Simulation summary

Formula & Space group & Case & Method & Density of states within about 0.4 eV of the Fermi energy [states/eV per atom] \\
\hline
orthorhombic Ti$_3$NbN$_4$ & Cmmm, orthorhombic & carbon substitutional on nitrogen (C$_{\mathrm{N}}$) (next to 1 Nb and 5 Ti), 12.5% C substitution & r2SCAN & 0.386 \\